Computed values

rhombohedral As2Ga5NSb2 (R3m)
functional: GGA-PBEsol
density of states within about 0.2 eV of the Fermi energy: 0.141 states/eV per atom

cubic SiW (P213), ε_[111] = +4.5%, uniaxial
functional: GGA-PBEsol
density of states within about 0.2 eV of the Fermi energy: 0.611 states/eV per atom
ΔE vs. the undeformed cell: 29.41 meV/atom
applied uniaxial stress (σ > 0 for tension): 14.43 GPa

orthorhombic AgIn3NiRh (Amm2), +2% biaxial (001) strain at constant perpendicular cell length
functional: GGA-PBEsol
density of states within about 0.2 eV of the Fermi energy: 0.458 states/eV per atom
mean in-plane normal stress in the tension-positive convention: 5.089 GPa

tetragonal Co2PdPt (P4/mmm), ε_[001] = +0.5%, uniaxial
functional: GGA-PBEsol
density of states within about 0.2 eV of the Fermi energy: 1.156 states/eV per atom
spin polarization around the Fermi energy: -69.90 %
maximum local spin moment: 1.887 Bohr magnetons
orbital magnetic moment μL of the most magnetic species: 0.100 Bohr magnetons
applied uniaxial stress (σ > 0 for tension): 1.090 GPa

orthorhombic CoMo5W2 (Pmmm)
functional: HSE
density of states within about 0.2 eV of the Fermi energy: 0.418 states/eV per atom
spin polarization around the Fermi energy: 19.80 %
maximum local spin moment: 2.064 Bohr magnetons

trigonal BInNSb (P3m1)
functional: r²SCAN
density of states within about 0.2 eV of the Fermi energy: 0.201 states/eV per atom

hcp Rb (P63/mmc)
functional: LDA (VWN)
density of states within about 0.2 eV of the Fermi energy: 0.896 states/eV per atom
mean magnitude of the group velocity on the Fermi surface: 6.551 10⁵ m/s

monoclinic S4Sc3 (C2/m), (010) in-plane biaxial strain of -2.25%
functional: GGA-PBEsol
density of states within about 0.2 eV of the Fermi energy: 0.269 states/eV per atom
ΔE vs. the undeformed cell: 10.25 meV/atom
mean in-plane normal stress in the tension-positive convention: -3.782 GPa